First-principles data

## α-cristobalite SiO₂(101) surface with 4.9 single silanol groups/nm², reaction O-H* + O-Mg(C5H5)* → (O)2Mg* + CpH (later ligand exchange; following O-H* + MgCp2 → O-Mg(C5H5)* + CpH; the grafted Mg is bonded to one O and one OH of the surface), 1.63 nm² supercell
r²SCAN+rVV10 results
slab HOMO energy vs. vacuum before reaction: -5.92 eV
slab ε_LUMO referenced to the vacuum level (before reaction): -1.74 eV

## H-terminated Ge(100)-(2×1) (one H per dimer atom), etch step (*Ge)2GeBr2 → the surface without it + GeBr2(g) (GeBr2 leaving; once the site has reacted with 1 HBr), 1.28 nm² surface cell
r²SCAN+rVV10 results
remark: its k-points omit Γ, so the gap may be too wide
slab HOMO energy vs. vacuum before the reaction step: -5.22 eV
position of the slab's lowest empty level prior to reaction, with the vacuum level set to zero: -3.74 eV
highest occupied energy level of the slab relative to vacuum after the reaction step and removal of any gaseous product: -5.07 eV
vacuum-aligned lowest unoccupied level of the product slab, free of gaseous products: -4.61 eV

## β-Si₃N₄(0001) with respective NH₂ and NH surface densities of 6.0 and 6.0 nm⁻², reaction N-H* + Ta(NtBu)(NMe2)3 → N-Ta(NtBu)(NMe2)2* + HNMe2 (first ligand exchange), 1.50 nm² supercell
r²SCAN+rVV10 results
slab HOMO energy vs. vacuum before reaction: -4.24 eV
slab ε_LUMO referenced to the vacuum level (before reaction): -0.54 eV
Δμz per cell at the TS relative to the surface before reaction (z along the outward normal): -0.14 e Å

## Si(110) with a monolayer of H (one on each outermost Si atom), etch step (*Si)(*SiH)2SiH + Cl2(g) → (*Si)(*SiH)SiHCl + *SiHCl (Cl2 breaking the Si-Si chain bond), 1.25 nm² surface cell
r²SCAN+rVV10 results
remark: its k-points omit Γ, so the gap may be too wide
slab HOMO energy vs. vacuum before the reaction step: -5.31 eV
position of the slab's lowest empty level prior to reaction, with the vacuum level set to zero: -3.23 eV
highest occupied energy level of the slab relative to vacuum after the reaction step and removal of any gaseous product: -5.54 eV
vacuum-aligned lowest unoccupied level of the product slab, free of gaseous products: -3.50 eV